DFT (r2SCAN) gives amorphous Si64Mg36 oxynitride with 40% N (remark: a learned potential made the glass) an E_form of -2.116 eV/atom.
DFT (r2SCAN) predicts that amorphous Si59Ta30La11 oxynitride with 19% N (remark: a learned potential made the glass) has an E_form of -2.588 eV/atom.
DFT (r2SCAN) predicts that amorphous Si55Ta45 oxide (remark: a learned potential made the glass) has an E_form of -2.923 eV/atom.
DFT (r2SCAN) gives SiTaOxNy glass (Si:Ta = 72:28, O:N = 90:10) (remark: a learned potential made the glass) an E_form of -2.694 eV/atom.
r2SCAN+rVV10 gives amorphous Sb29S38Se33 (remark: a learned potential made the glass) an E_form of -0.0971 eV/atom.
DFT (r2SCAN) predicts that amorphous Si61La23Al16 oxide (remark: a learned potential made the glass) has an E_form of -3.149 eV/atom.
DFT (r2SCAN) predicts that amorphous La48Si47Ti5 oxide (remark: a learned potential made the glass) has an E_form of -3.36 eV/atom.
r2SCAN+D3 predicts that amorphous Sb25Si17Ge14Se34.8Te9.2 (remark: a learned potential made the glass) has an E_form of -0.0951 eV/atom.
DFT (r2SCAN) predicts that Si0.57Ta0.23Al0.2O2.015 glass (remark: a learned potential made the glass) has an E_form of -2.938 eV/atom.
DFT (r2SCAN) gives SiYOxNy glass (Si:Y = 65:35, O:N = 73:27) (remark: a learned potential made the glass) an E_form of -2.673 eV/atom.
DFT (r2SCAN) gives Si0.61Ta0.34Al0.05O2.145 glass (remark: a learned potential made the glass) an E_form of -2.922 eV/atom.
DFT (r2SCAN) gives amorphous Si89Sc11 oxynitride with 30% N (remark: a learned potential made the glass) an E_form of -2.329 eV/atom.